Formula	Space group	System	Functional	Formation energy [eV/atom]
hexagonal Re2VC2	P63/mmc, hexagonal	-	r2SCAN	-0.19
hexagonal PdNiTe3	P63mc, hexagonal	no spin	r²SCAN+rVV10	-0.26
CoGe	P63/mcm	no spin	r2SCAN	-0.07
tetragonal MnLi3K2O4	P42/nnm, tetragonal	-	r²SCAN+U	-1.88
CoOs3Si4	R3	-	r2SCAN	-0.36
orthorhombic Ni8O7	Pmmm, orthorhombic	-	r2SCAN	-1.00
tetragonal Zn4GeTe5	I-4, tetragonal	-	r²SCAN+rVV10	-0.34
triclinic Sn2Sr3Se5	P-1, triclinic	-	r²SCAN+rVV10	-1.59
tetragonal Bi2Mg5Te2	P42/nmc, tetragonal	-	r²SCAN+rVV10	-0.61
orthorhombic B2CS	Pmc21, orthorhombic	-	r2SCAN	-0.20
triclinic IrIn15La16O48	P-1, triclinic	-	r²SCANh	-2.78
orthorhombic Mo2Ti2N3	Cmmm, orthorhombic	-	PBEsol	-1.17